| crystal | theory | zero-spin state above the triplet [eV] |
|---|---|---|
| NV⁻ defect in cubic SiC containing 2.75% carbon-13 and 1% silicon-29 | r²SCAN broken-symmetry total energies | 0.20 |